First-principles data

compound	symmetry	theory	volume [Å³ per atom]
Cs2LiYF6	Fm-3m	HSE06	17